DFT results

r²SCAN run on Ga₄Al₃In₃P₄Sb₆ in Cm, #8 finished: m_e* = 0.12 mₑ
PET-OMat-S (machine-learned potential) run on Cr₃Pt₅ in Cmmm, #65 finished: E_form = -0.22 eV/atom
GGA-PBEsol run on Mg₂Rh₃Si(010) surface in Cmmm, #65, thickness t = 19.0 Å finished: density of electronic states g(E) within roughly 0.2 eV on either side of the Fermi level = 0.322 states/eV per atom
GGA-PBEsol run on Y₂PTe(112̄0) surface in P6₃/mmc, #194, thickness t = 4.1 Å finished: E_surf = 1.03 J/m^2